First-principles data

Co3Th in R-3m | DFT (PBEsol) | magnetic moment: 0.15 Bohr magnetons per atom
V2CaBa3O9 in P63/mmc | DFT (r2SCAN) | magnetic moment: 0.00 Bohr magnetons per atom
MnNiAlO4 in Imma | PBE+U | magnetic moment: 0.86 Bohr magnetons per atom
GdNaSSe in R3m, under biaxial strain of +3% in the (0001) plane | DFT (r2SCAN) | magnetic moment: 1.75 Bohr magnetons per atom
Ni in Fm-3m, +1.5% biaxial strain in the (001) plane, other dimensions held | DFT (PBEsol) | magnetic moment: 0.67 Bohr magnetons per atom; vs expt.: unstrained Ni (Fm-3m): saturation moment per atom = 0.62 μB (ground state)
Mn5SbO8 in R-3m | PBE+U | magnetic moment: 0.29 Bohr magnetons per atom
CoNiAl2 in P4/mmm | AM05 | magnetic moment: 0.12 Bohr magnetons per atom
TaMo2Co8Ni in Pmm2 | DFT (PBEsol) | magnetic moment: 0.00 Bohr magnetons per atom
FeV2O6, nanosheet | hybrid DFT (HSE06) | magnetic moment: 0.22 Bohr magnetons per atom
FeKTe2 in C2/c, under biaxial strain of +1.5% in the (010) plane | PBE+U | magnetic moment: 0.00 Bohr magnetons per atom
MnNaH3 in Pm-3m, biaxially strained by +1.5% in the (111) plane, cell otherwise fixed | DFT (PBEsol) (remark: not the ground state) | magnetic moment: 0.00 Bohr magnetons per atom
CoRuGeSi in Pmn21 | r2SCAN+rVV10 | magnetic moment: 0.19 Bohr magnetons per atom
VAuO2 in R-3m, +0.75% [0001] uniaxial strain | PBE+D3(BJ) | magnetic moment: 0.25 Bohr magnetons per atom
FeKP3O9 in R3 | DFT (r2SCAN) | magnetic moment: 0.29 Bohr magnetons per atom
K2Co3Ge5O14 in P-1 | PBE+U | magnetic moment: 0.38 Bohr magnetons per atom
TiVSi in F-43m | DFT (LDA) | magnetic moment: 0.99 Bohr magnetons per atom
CsCl-type CdEr | DFT (PBEsol) | magnetic moment: 1.19 Bohr magnetons per atom
LaVO3 in R-3c | DFT (PBEsol) | magnetic moment: 0.40 Bohr magnetons per atom
TiCrCN in Cm, biaxially strained by +3% in the (001) plane, cell otherwise fixed | DFT (PBEsol) | magnetic moment: 0.00 Bohr magnetons per atom
AlFeBi2O6 in R3 | mBJ (remark: not the ground state) | magnetic moment: 0.50 Bohr magnetons per atom
β-MnO2 in P42/mnm, +1.2% biaxial strain in the (001) plane | PW91 | magnetic moment: 0.00 Bohr magnetons per atom
LiMn2O4 in Imma | PBE+U | magnetic moment: 1.00 Bohr magnetons per atom
Au4Co5Sn3 in P3m1 | PW91 | magnetic moment: 0.46 Bohr magnetons per atom
Co3Ca5Ge4O16 in P-1 | PBE+U | magnetic moment: 0.32 Bohr magnetons per atom